1. orthorhombic MgNi₂Si (space group Pmmn): PBE crystal density 5.13 g/cc, energy relative to competing phases 114 meV per atom, crystal binding energy relative to isolated atoms 4.29 eV atom⁻¹, total density of states (TDOS) at EF 0.50 per eV per atom
2. tetragonal Ba₂TbO₃I (space group P4/nmm): r2SCAN+rVV10 crystal density 6.34 g/cc, energy relative to competing phases 24 meV per atom
3. hexagonal RbNa₂Zn₃As₃ (space group P6₃22): r2SCAN net magnetization 0.0 μB/atom
4. triclinic K₂B₃O₄F(BF₄)₂ (space group P1): PBE calculated electronic band gap 6.2 eV